{"formula": "Hg2SnSiP4", "sg": "#121", "case": "(102)-oriented surface", "xc": "the study of adsorption in HSE06+D4 (starting from r2SCAN's structures)", "HSE06-D4 adsorption energy of CO [eV]": -0.89}